First-principles data

transition-state theory on HSE06-D3(BJ)//r²SCAN+rVV10 predicts that the reaction O-SiH3* + H2O → O-SiH2(OH)* + H2 (co-reactant's ligand exchange; following O-H* + SiH3(NiPr2) → O-SiH3* + HNiPr2; the grafted Si is bonded to one O of the surface) on amorphous SiO2 with 4.1 OH groups per square nanometer (1.45 nm² cell) (remark: r2SCAN+rVV10 missed its lab check on barriers; one patch of a glass that a learned potential made) has a log k (base 10, s⁻¹) referenced to the adsorbed state, T = 300 °C of 0.4 and a log k (base 10, s⁻¹) referenced to the adsorbed state, T = 400 °C of 1.7.
transition-state theory on rev-vdW-DF2//r²SCAN+rVV10 gives the reaction In (adatom) + Al (top layer) → In (top layer) + Al (adatom) (an adatom's exchange into the top layer) on clean AlAs(110) surface (1.36 nm² cell) (remark: not checked against measurements) a log10 of the rate constant in s⁻¹ at 400 °C of 1.4, a log10 of the rate constant in s⁻¹ at 550 °C of 3.5 and a log10 of the rate constant in s⁻¹ at 700 °C of 4.9.
transition-state theory on HSE06-D3(BJ)//r²SCAN+rVV10 gives the reaction C2H2(g) → C2H2* (addition to dangling bonds; one C atom bonds to each site) at the two atoms of one dimer (bare Ge and bare Ge) on otherwise H-passivated Si(001)-2×1 surface (2.36 nm² cell) (remark: r2SCAN+rVV10 missed its lab check on barriers) a log k (base 10, s⁻¹) referenced to the adsorbed state, T = 800 °C of 10.7 and a log k (base 10, s⁻¹) referenced to the adsorbed state, T = 1000 °C of 10.9.
transition-state theory on RPBE//r²SCAN+rVV10 gives the reaction Cl* + H* → HCl(g) (recombinative desorption) at the two atoms of one dimer (Ge-Cl and Ge-H) on otherwise clean Ge0.875Sn0.125(001)-2×1, strained to the lattice of Ge (−1.9%) (2.56 nm² cell) (remark: r2SCAN+rVV10 missed its lab check on barriers; one random arrangement of the alloy; the products lie above the transition state) a log10 of the rate constant in s⁻¹ at 300 °C of 1.2, a log10 of the rate constant in s⁻¹ at 400 °C of 3.0 and a log10 of the rate constant in s⁻¹ at 500 °C of 4.3.
transition-state theory on RPBE//r²SCAN+rVV10 gives the reaction H* + H* → H2(g) (recombinative desorption) at two bonded surface atoms (Al-H and N-H) on otherwise uncovered (10-10) surface of GaN (1.32 nm² cell) (remark: r2SCAN+rVV10 missed its lab check on barriers) a log10 of the rate constant in s⁻¹ at 700 °C of 4.1, a log10 of the rate constant in s⁻¹ at 900 °C of 5.7 and a log10 of the rate constant in s⁻¹ at 1100 °C of 6.8.
transition-state theory on rev-vdW-DF2//r²SCAN+rVV10 predicts that the reaction H* + H* → H2(g) (recombinative desorption) at the two atoms of one dimer (Si-H and Si-H) on hydrogen-terminated Si(001)-2×1 surface with one phosphorus atom on the nearest equivalent top-layer site that is not bonded to the reacting site (no H on P, 2.36 nm² cell) (remark: r2SCAN+rVV10 missed its lab check on barriers) has a log10 of the rate constant in s⁻¹ at 400 °C of -4.9, a log10 of the rate constant in s⁻¹ at 600 °C of -0.7, a log10 of the rate constant in s⁻¹ at 800 °C of 1.9 and a log10 of the rate constant in s⁻¹ at 1000 °C of 3.8.
transition-state theory on rev-vdW-DF2//r²SCAN+rVV10 predicts that the reaction F* + H* → HF (ligand's removal by adsorbed hydrogen; following HF → F* + H*) on bare Ru(0001) (1.01 nm² cell) (remark: not checked against measurements) has a log10 of the rate constant in s⁻¹ at 100 °C of -1.1, a log10 of the rate constant in s⁻¹ at 200 °C of 2.0, a log10 of the rate constant in s⁻¹ at 300 °C of 4.0 and a log10 of the rate constant in s⁻¹ at 400 °C of 5.5.
transition-state theory on ωB97M-V//r²SCAN+rVV10 predicts that the reaction Ga(CH3)2* → GaCH3* + CH3* (decomposition of an adsorbed fragment; the group's CH3 moves to a surface Ga atom that is three or more bonds from its site, and its Ga atom bonds to a surface N atom that is two bonds from its site) at two bonded surface atoms (Ga-H and N-Ga(CH3)2) on otherwise uncovered (10-10) surface of GaN (1.32 nm² cell) (remark: r2SCAN+rVV10 missed its lab check on barriers) has a log10 of the rate constant in s⁻¹ at 700 °C of 11.1, a log10 of the rate constant in s⁻¹ at 900 °C of 11.2 and a log10 of the rate constant in s⁻¹ at 1100 °C of 11.4.
transition-state theory on r²SCAN+rVV10 predicts that the etch step (*Si)SiF3 + *Si-F → *Si + *Si + SiF4(g) (SiF4 leaving, with a neighbour's F; once the site has reacted with 2 F2) on (2×1) Si(100) with F on every dimer atom, one each (1.18 nm² cell) (remark: this method missed its lab check on barriers) has a log10 of the rate constant for crossing the barrier (in s⁻¹) at 25 °C of -11.7, a log10 of the rate constant for crossing the barrier (in s⁻¹) at 250 °C of -0.8 and a log10 of the rate constant for crossing the barrier (in s⁻¹) at 600 °C of 4.9.
transition-state theory on r²SCAN+rVV10 gives the reaction CH3* + H* → CH4(g) (recombinative desorption) at two neighbouring top atoms (Ga-CH3 and Ga-H) on (0001)-oriented GaN with an otherwise H-terminated surface and one Sc in place of the nearest top atom of the same kind that is not bound to the reacting site (H on three top atoms in four, 1.05 nm² cell) (remark: this method missed its lab check on barriers; the surface rearranged as it relaxed) a log10 of the rate constant in s⁻¹ at 700 °C of -5.3, a log10 of the rate constant in s⁻¹ at 900 °C of -2.2 and a log10 of the rate constant in s⁻¹ at 1100 °C of 0.1.
transition-state theory on r²SCAN+rVV10 gives the reaction O-Hf(NEtMe)3* + H2O → O-Hf(NEtMe)2(OH)* + HNEtMe (co-reactant's ligand exchange; following O-H* + Hf(NEtMe)4 → O-Hf(NEtMe)3* + HNEtMe; the grafted Hf is bonded to one O and one OH of the surface) on amorphous Ta2O5 with 4.7 OH per nm² (1.27 nm² cell) (remark: this method missed its lab check on barriers; a barrierless path may exist; a higher saddle may lie on the way; one patch of a glass that a learned potential made) a log k (base 10, s⁻¹) referenced to the adsorbed state, T = 400 °C of 7.6.
transition-state theory on ωB97M-V//r²SCAN+rVV10 gives the reaction N-AlMe(OiPr)* + NH3 → N-Al(NH2)(OiPr)* + CH4 (co-reactant's ligand exchange; following N-H* + AlMe2(OiPr) → N-AlMe(OiPr)* + CH4; the grafted Al is bonded to one N and one NH2 of the surface) on AlN(10-10) fully covered by NH2 on the top Al sites and H on the top N sites, one per site (0.93 nm² cell) (remark: r2SCAN+rVV10 missed its lab check on barriers; a lower path may exist) a log k (base 10, s⁻¹) referenced to the adsorbed state, T = 300 °C of -6.2 and a log k (base 10, s⁻¹) referenced to the adsorbed state, T = 400 °C of -3.3.
transition-state theory on RPBE//r²SCAN+rVV10 gives the reaction H* + H* → H2(g) (recombinative desorption) at neighbouring atoms of two dimers in one row (Si-H and Ge-H) on H-covered Si0.75Ge0.25(001)-2×1, strained to the lattice of Si (−1.0%) (2.36 nm² cell) (remark: r2SCAN+rVV10 missed its lab check on barriers; one random arrangement of the alloy) a log10 of the rate constant in s⁻¹ at 400 °C of 1.2, a log10 of the rate constant in s⁻¹ at 600 °C of 4.2, a log10 of the rate constant in s⁻¹ at 800 °C of 6.2 and a log10 of the rate constant in s⁻¹ at 1000 °C of 7.5.
transition-state theory on rev-vdW-DF2//r²SCAN+rVV10 gives the reaction H* + H* → H2(g) (recombinative desorption) at neighbouring atoms of two dimers in one row (Ge-H and Ge-H) on otherwise clean Ge(001)-2×1, strained by −1.5% in its plane (2.48 nm² cell) (remark: r2SCAN+rVV10 missed its lab check on barriers) a log10 of the rate constant in s⁻¹ at 300 °C of 3.4, a log10 of the rate constant in s⁻¹ at 400 °C of 4.9 and a log10 of the rate constant in s⁻¹ at 500 °C of 6.0.
transition-state theory on r²SCAN+rVV10 predicts that the reaction O-H* + O-SiCl3* → (O)2SiCl2* + HCl (later ligand exchange; following O-H* + SiCl4 → O-SiCl3* + HCl; the grafted Si is bonded to one O of the surface) on amorphous InGaZnO4 with 6.9 OH per nm² (1.16 nm² cell) (remark: this method missed its lab check on barriers; may be largely strain; one patch of a glass that a learned potential made) has a log10 of the rate constant in s⁻¹ at 100 °C of 4.2, a log10 of the rate constant in s⁻¹ at 200 °C of 5.6, a log10 of the rate constant in s⁻¹ at 300 °C of 6.5 and a log10 of the rate constant in s⁻¹ at 400 °C of 7.2.
transition-state theory on HSE06-D3(BJ)//r²SCAN+rVV10 gives the reaction O-H* + In(NMe2)3 → O-In(NMe2)2* + HNMe2 (first ligand exchange) on hydroxylated wurtzite ZnO(0001) surface with a bridging OH density of 5.6 nm⁻² (1.08 nm² cell) (remark: r2SCAN+rVV10 missed its lab check on barriers; the polar slab has an unscreened field; the products lie above the transition state) a log k (base 10, s⁻¹) referenced to the adsorbed state, T = 100 °C of 8.0, a log k (base 10, s⁻¹) referenced to the adsorbed state, T = 200 °C of 9.0, a log k (base 10, s⁻¹) referenced to the adsorbed state, T = 300 °C of 9.7 and a log k (base 10, s⁻¹) referenced to the adsorbed state, T = 400 °C of 10.2.